DFT results

1. MgRh$_4$Al$_3$ (P4/mmm), neutral helium in an interstitial position (He$_\text{i}$), 32-atom simulation cell: HSEsol electronic density of states near the Fermi level (within about 0.4 eV) 0.150 states/eV per atom
2. Si5C (P-3m1): DFT (r2SCAN) electronic density of states near the Fermi level (within about 0.4 eV) 0.081 states/eV per atom
3. MgY2Sc (P4mm): DFT (r2SCAN) electronic density of states near the Fermi level (within about 0.4 eV) 1.338 states/eV per atom
4. AuAg$_{12}$Sn$_6$ (R$\bar{3}$): DFT-PBEsol electronic density of states near the Fermi level (within about 0.4 eV) 0.308 states/eV per atom